Calculations on H at the asymmetric 82° grain boundary (-1 3 -2)/(-1 0 1) in C54 TiSi2 (lowest arrangement found, 4.97 solute atoms per nm², with a the shortest axis and c the longest) with PBEsol + Landauer transport (remark: the same calculation in r2SCAN missed its lab check on pure metals' clean boundaries) yield an impurity-induced excess boundary resistance (resistance × area) of 0.12 fΩ m², a resistance-area product of 2.13 fΩ m², a mean electron reflectivity seen from the (1̄ 3 2̄) grain of 57.0 %, a mean electron reflectivity seen from the (1̄ 0 1) grain of 58.1 % and a ballistic Landauer conductance per unit area of 0.2702 ×10¹⁵ S/m².